First-principles data

Lu2Pt in Pnma; DFT (PBEsol); theoretical band gap 0.0 eV
Ge13C in I-4m2, neutral Ge vacancy (site 5 of 7), 28-atom cell, C-rich; DFT (PBEsol); E_f 2.4 eV
ordered Rb0.8K0.2H in R-3m; DFT-LDA (remark: doubtful); directionally averaged hole effective mass (harmonic mean) 0.846 mₑ
delafossite CuAlO2 in R-3m, Ir substituting for Cu, 1 in 16; DFT (PBEsol) (remark: doubtful: the moment doesn't fit the electron count, so bands are partly filled on this k-mesh); theoretical widest band gap in the vicinity of the Fermi level 1.286 eV; theoretical gap between the highest occupied and lowest unoccupied levels 0.000 eV
BaY4In5 in P4/mmm; DFT (r2SCAN); theoretical band gap 0.0 eV
CdHg3S2Te2 in Amm2; DFT (PBEsol); arithmetic mean of the Voigt and Reuss shear moduli 13.21 GPa; modulus of elasticity (Hill average) 36.41 GPa; νH 0.378; longitudinal wave velocity of the polycrystalline aggregate 3.049 km/s; S-wave velocity of the polycrystalline material 1.352 km/s; Debye temperature ΘD from the average sound velocity 146.7 K
ordered Sc0.5Ga0.5N in C2/m, (010) surface plane, t_film = 4.6 Å; r²SCAN+rVV10 (remark: doubtful: the cell's symmetry or starting geometry may have kept it from a lower structure); vacuum work function 3.9 eV
IrPt2Al3 in I4/mmm, neutral aluminum vacancy defect (next to 4 Al, 2 Ir and 6 Pt), 24-atom supercell, elemental reference states; DFT (r2SCAN); E_f 1.6 eV
NbSn2PtTe7Se in Pm; r²SCAN+D3(BJ); DOS within ~0.4 eV of EF 0.442 states/eV per atom
BaGe7P12 in R-3, Al substituting for Ge (6-fold site), 1 in 14; DFT (PBEsol) (remark: doubtful); substitutional energy -0.6 eV
SrIrCoSi2 in I-4m2; SevenNet-0 (machine-learned potential); arithmetic mean of the Voigt and Reuss shear moduli 36.14 GPa; modulus of elasticity (Hill average) 95.23 GPa; elastic constant C11 159.3 GPa; elastic constant C12 71.55 GPa; elastic constant C13 64.12 GPa; elastic constant C33 95.22 GPa
Ir2Cu3Al5 in C2/m; DFT (PBEsol); volume per atom 14 A^3/atom
BiRhF6 in R-3, platinum incorporated on the rhodium sublattice, 1 out of 4; DFT (PBEsol); net spin magnetic moment per cell 1 Bohr magnetons; max. atomic spin moment ms 0.568 Bohr magnetons
CsAg3Se2 in C2/m, (100) surface plane, t_film = 7.6 Å; r²SCAN+rVV10; theoretical lowest direct bandgap 0.877 eV
Ta2IrAl3 in P63/mmc, (10-10) surface plane, t_film = 13.3 Å; DFT (r2SCAN); DOS within ~0.2 eV of EF 0.465 states/eV per atom
ScCuSSe in C2/m; DFT (PBEsol); conduction-band effective mass 0.75 mₑ
CeIrGe3 in I4mm, aluminum incorporated on the germanium sublattice (4-fold site), 1 out of 15; DFT (r2SCAN) (remark: doubtful); substitutional energy -0.4 eV
Ba2Rh in P42/mnm; r²SCAN+SOC; volume per atom 41 A^3/atom
SrMg2Pt in R3m, iridium incorporated on the platinum sublattice, 1 out of 8; DFT (PBEsol); substitutional energy 1.3 eV
RuPS in P21/c; BLYP; theoretical band gap 0.7 eV
Zr3TiVN5 in Imm2, (010) surface, 8.9 Å film; DFT-LDA (remark: not the ground state; doubtful: it includes the strain energy of another functional's geometry); E_surf 1.8 J m-2
ScZnIn2 in Cmcm, (001) surface plane, t_film = 5.0 Å; mBEEF; vacuum work function 4.0 eV
Ta3Pd2 in I4/mmm; DFT (PBEsol); compression modulus 219 GPa
MgRuO4 in P2/c; MACE-MPA-0 (machine-learned potential); compression modulus 114 GPa